bare Cu(111) surface, tetrakis(dimethylamido)hafnium adsorbed on a full inhibitor layer of octylphosphonic acid (bound by OctPO3H2 → PC8H18O3* + ½ H2; 5.4 per nm²), less one molecule per cell,, in-plane cell area 1.48 nm² by rev-vdW-DF2//r2SCAN+rVV10 (remark: not checked against measurements; the reference layer relaxed to a lower form) → molecular adsorption energy (negative if bound) -0.44 eV